Crystal	Functional	Remark	Result
Ba2MgWO6(110) (Fm-3m) on an AgInS2(110) (I-42d) substrate	r²SCAN+rVV10	-	work of separation 0.666 J/m²; shortest distance across 2.11 Å; interface dipole -1.24 eV
Ti5Si4(100) (P4_12_12) on a NiSb2(101) (Pnnm) substrate	r²SCAN+rVV10	-	work of separation 2.38 J/m²; shortest distance across 2.23 Å; contact potential -0.875 eV
R-3m RbYS2(10-14) on Fm-3m PbSe(110)	r²SCAN+rVV10	-	work of separation 0.456 J/m²; shortest distance across 2.94 Å; interface dipole -0.747 eV
HfSe3(10-1) (P2_1/m) on a CuGaS2(110) (I-42d) substrate, fit 2	r²SCAN+rVV10	-	work of separation 0.510 J/m²; shortest distance across 2.44 Å; interface dipole 0.191 eV
IrO2(100) (P4_2/mnm) on a BaTe3(100) (P-42_1m) substrate	r²SCAN+rVV10	this method failed a lab check: work of separation	work of separation 1.43 J/m²
ScPt3(110) (Pm-3m) on a BaTi2O5(10-1) (C2) substrate	r²SCAN+rVV10	this method failed a lab check: work of separation	work of separation 1.66 J/m²
HfSiO4(110) (I4_1/amd) on a MgF2(100) (P4_2/mnm) substrate, fit 2	r²SCAN+rVV10	-	work of separation 2.06 J/m²; shortest distance across 2.01 Å; interface dipole 0.429 eV
TiSi2(010) (Cmcm) on a SrPd2(100) (Fd-3m) substrate	r²SCAN+rVV10	-	work of separation 2.78 J/m²; shortest distance across 2.32 Å; contact potential 0.371 eV
NaBr(100) (Fm-3m) on a Ca2SiO4(100) (Pnma) substrate	r²SCAN+rVV10	-	work of separation 0.682 J/m²; shortest distance across 2.31 Å; interface dipole 1.42 eV
NbAs(103) (I4_1md) on an AlGaAs2(100) (P-4m2) [zincblende (110)] substrate, fit 2	r²SCAN+rVV10	this method failed a lab check: work of separation	work of separation 0.947 J/m²
CrB(111) (Cmcm) on a Cu(100) (Fm-3m) substrate, fit 2	r²SCAN+rVV10	-	work of separation 3.76 J/m²; shortest distance across 1.97 Å; contact potential 0.500 eV
Ba3SnO(111) (Pm-3m) on a FeAl6(001) (Cmcm) substrate	r²SCAN+rVV10	-	work of separation 1.75 J/m²; shortest distance across 1.74 Å; contact potential -1.74 eV
AlInAs2(100) (P-4m2) [zincblende (110)] on a CuGaS2(110) (I-42d) substrate	r²SCAN+rVV10	-	work of separation 0.704 J/m²; shortest distance across 2.23 Å; interface dipole -0.915 eV
MgF2(100) (P4_2/mnm) on a MoTe2(0001) (P6_3/mmc) substrate	r²SCAN+rVV10	-	work of separation 0.244 J/m²; shortest distance across 3.30 Å; interface dipole 0.318 eV
In(101) (I4/mmm) on a B13C2(0001) (R-3m) substrate	r²SCAN+rVV10	-	work of separation 2.01 J/m²; shortest distance across 2.43 Å; contact potential -1.30 eV
BaTiO3(010) (Amm2) on a CaIn2P2(10-10) (P6_3/mmc) substrate	r²SCAN+rVV10	-	work of separation 0.582 J/m²; shortest distance across 2.15 Å; interface dipole -0.000767 eV